DFT results

When Gd3(SeO3)4F (P63mc) is calculated with r²SCAN, the Gd-site Vzz is -7.01 ×10²¹ V/m², the EFG asymmetry parameter η at the Gd site is 0.67, the Gd quadrupolar coupling magnitude is 215 MHz, the highest nuclear quadrupole resonance frequency of gadolinium is 115 MHz, the F-site Vzz is -3.15 ×10²¹ V/m² and the EFG asymmetry parameter η at the F site is 0.00.

We ran r²SCAN+rVV10 on C10H14B2Cl4MnN2O4 (P-1) and found that its N-site Vzz is 1.44 ×10²¹ V/m², its EFG asymmetry parameter η at the N site is 0.56, its N quadrupolar coupling magnitude is 0.711 MHz, its highest nuclear quadrupole resonance frequency of nitrogen is 0.633 MHz, its Mn-site Vzz is -1.86 ×10²¹ V/m² and its EFG asymmetry parameter η at the Mn site is 0.46.

When KCeSiS₄ (P2₁, #4) is calculated with r²SCAN+rVV10, the K-site Vzz is 0.84 ×10²¹ V/m², the EFG asymmetry parameter η at the K site is 0.42, the K quadrupolar coupling magnitude is 1.22 MHz, the highest nuclear quadrupole resonance frequency of potassium is 0.630 MHz, the Si-site Vzz is -1.10 ×10²¹ V/m² and the EFG asymmetry parameter η at the Si site is 0.49.

When ZrTiSi (P4/nmm, #129) is calculated with r²SCAN, the Zr-site Vzz is -4.59 ×10²¹ V/m², the EFG asymmetry parameter η at the Zr site is 0.21, the Zr quadrupolar coupling magnitude is 19.5 MHz, the highest nuclear quadrupole resonance frequency of zirconium is 5.80 MHz, the Ti-site Vzz is -1.87 ×10²¹ V/m² and the EFG asymmetry parameter η at the Ti site is 0.19.